crystal; space group; system; functional; remark; highest optical phonon frequency at Γ [cm-1]
ordered GaTe0.5S0.5; R-3m, No. 166; -; PET-OMAD-S (machine-learned potential); without LO-TO splitting; 157
PtSe2; -; sheet; MS2; without LO-TO splitting; 237